Calculated properties

compound, system, method, remark, thermodynamic threshold energy at 0 K [eV]
the gas-phase dissociative ionization e⁻ + Ir(CO)(PH3) → Ir(PH3) + CO⁺ + 2 e⁻, -, ωB97M-V//ωB97X-D3(BJ), not checked against measurements, 16.52
the gas-phase dissociative ionization e⁻ + SbOBr → SbBr⁺ + O + 2 e⁻, -, PBE0-D3(BJ)//ωB97X-D3(BJ), not checked against measurements, 12.47
H⁺ + NCCC⁻ ion-pair channel of gas-phase HC3N under electron impact, parent molecule: cyanoacetylene, CCSD(T)//ωB97X-D3(BJ), not checked against measurements, 15.06
gas-phase electron-impact dissociative ionization SiFClI + e⁻ → Cl⁺ + SiFI + 2e⁻, -, ωB97M-V//ωB97X-D3(BJ), not checked against measurements, 15.71
the gas-phase dissociative ionization e⁻ + SiMe3(Me-amd) → SiMe2(Me-amd) + CH3⁺ + 2 e⁻, "Me-amd: N,N'-dimethylacetamidinato", ωB97M-V//ωB97X-D3(BJ), not checked against measurements, 13.33
the gas-phase ion-pair formation e⁻ + ClCO → CCl⁺ + O⁻ + e⁻, -, ωB97M-V//ωB97X-D3(BJ), not checked against measurements, 14.56
F⁻ + SF⁺ ion-pair channel of gas-phase SF2 under electron impact, -, r2SCAN-D4//ωB97X-D3(BJ), not checked against measurements, 10.54
electron-impact cracking of GeH(SiH3) gas to Ge(SiH3)⁺ + H + 2e⁻, -, r2SCAN-D4//ωB97X-D3(BJ), not checked against measurements, 10.52
the gas-phase dissociative electron attachment e⁻ + GeEtCl2 → GeCl2 + C2H5⁻, -, r2SCAN-D4//ωB97X-D3(BJ), not checked against measurements, 1.56
the gas-phase dissociative ionization e⁻ + AsH2Cl → AsH2⁺ + Cl + 2 e⁻, -, B2GP-PLYP-D3(BJ)//ωB97X-D3(BJ), not checked against measurements, 12.41
gas-phase dissociative electron attachment e⁻ + HfCl2(OEt) → HfCl(OEt) + Cl⁻, -, B2GP-PLYP-D3(BJ)//ωB97X-D3(BJ), not checked against measurements; the spin-orbit correction may lower a closed shell slightly too much, 1.59
gas-phase DEA channel RuCl2(NH2) + e⁻ → RuCl2 + NH2⁻, -, ωB97M-V//ωB97X-D3(BJ), not checked against measurements, 1.51
gas-phase dissociative ionization e⁻ + InMe2(CF3) → InMe2⁺ + CF3 + 2 e⁻, -, ωB97M-V//ωB97X-D3(BJ), not checked against measurements, 8.71
electron-attachment-induced cleavage of vapor-phase SbH2I into neutral SbHI and the atomic hydrogen anion, -, ωB97M-V//ωB97X-D3(BJ), not checked against measurements, 1.88
gas-phase dissociative electron attachment e⁻ + SiMe2(OSiH3) → SiMe2 + SiH3O⁻, -, PBE0-D3(BJ)//ωB97X-D3(BJ), not checked against measurements, 1.51
gas-phase ion-pair formation e⁻ + InH2(tBu) → InH(tBu)⁺ + H⁻ + e⁻, -, CCSD(T)//ωB97X-D3(BJ), not checked against measurements, 8.24
gas-phase dissociative electron attachment e⁻ + AcOnBu → CH3C(O)OCH2⁻ + nPr, parent molecule: butyl acetate, ωB97M-V//ωB97X-D3(BJ), not checked against measurements, 3.20
the gas-phase dissociative electron attachment e⁻ + Hf(vinyl)Cl3 → HfCl3⁻ + C2H3, -, B2GP-PLYP-D3(BJ)//ωB97X-D3(BJ), not checked against measurements, 2.47
gas-phase electron-impact dissociative ionization MoOBr + e⁻ → O⁺ + MoBr + 2e⁻, -, B2GP-PLYP-D3(BJ)//ωB97X-D3(BJ), not checked against measurements, 19.99
gas-phase dissociative ionization e⁻ + Ru(allyl)Cl(CO) → Ru(allyl)(CO) + Cl⁺ + 2 e⁻, -, B2GP-PLYP-D3(BJ)//ωB97X-D3(BJ), not checked against measurements, 17.00
the gas-phase dissociative ionization e⁻ + AlOI → AlI⁺ + O + 2 e⁻, -, r2SCAN-D4//ωB97X-D3(BJ), not checked against measurements, 13.16
gas-phase dissociative electron attachment e⁻ + NiMe2 → NiMe⁻ + CH3, -, B2GP-PLYP-D3(BJ)//ωB97X-D3(BJ), not checked against measurements; a ground state's spin is unsure, 1.60
the gas-phase dissociative ionization e⁻ + SbClBr → SbBr + Cl⁺ + 2 e⁻, -, CCSD(T)//ωB97X-D3(BJ), not checked against measurements, 16.01
gas-phase dissociative electron attachment e⁻ + Ru(EtCp)Me(CO) → Ru(EtCp)Me⁻ + CO, -, B2GP-PLYP-D3(BJ)//ωB97X-D3(BJ), not checked against measurements; a ground state's spin is unsure, 1.81